AlLi$_2$NaH$_6$ [P-3]
functional: r2SCAN
cell volume per atom: 9.8 A^3/atom